Computed values

With r2SCAN, we obtain for orthorhombic Sc5Ru6Si (Immm, no. 71) a permittivity at 633 nm (ε1) of 3.6 and a permittivity at 633 nm (ε2) of 9.3. With r2SCAN, we obtain for rhombohedral Li5Tl2 (R-3m, no. 166) a permittivity at 633 nm (ε1) of -8.2 and a permittivity at 633 nm (ε2) of 7.3. Calculations on tetragonal Ca2NiPd3Sn4 (P-4m2, no. 115) with r2SCAN yield a permittivity at 633 nm (ε1) of -9.3 and a permittivity at 633 nm (ε2) of 10. Calculations on orthorhombic Sr3Pt2Si2 (Immm, no. 71) with r2SCAN yield a permittivity at 633 nm (ε1) of -6.7 and a permittivity at 633 nm (ε2) of 12. With r2SCAN, we obtain for Mg4RhIrSn2 (P-6m2) a permittivity at 633 nm (ε1) of -1.9 and a permittivity at 633 nm (ε2) of 16. Calculations on cubic Sr2FeGeO6 (Fm-3m, no. 225) with r2SCAN+U yield a permittivity at 633 nm (ε1) of 2.4 and a permittivity at 633 nm (ε2) of 1.4. With r2SCAN, we obtain for monoclinic MgIn (Cm, no. 8) a permittivity at 633 nm (ε1) of -38 and a permittivity at 633 nm (ε2) of 17. Calculations on tetragonal Zr4IrSi (P4/mcc, no. 124) with r2SCAN yield a permittivity at 633 nm (ε1) of -1.8 and a permittivity at 633 nm (ε2) of 20.